DFT results

With RPBE on r2SCAN geometries, we obtain for solute Be atoms in TaC (space group Fm3̄m, #225) (Δμi ≤ 0 and vacancy E_f ≥ 0 as the only bounds on the rich limits, no limits from other compounds) (remark: the same calculation in r2SCAN missed its lab check) an equilibrium Ea for C-vacancy-assisted diffusion from the ground-state site, Ta-rich of 2.59 eV and an equilibrium Ea for C-vacancy-assisted diffusion from the ground-state site, C-rich of 3.43 eV.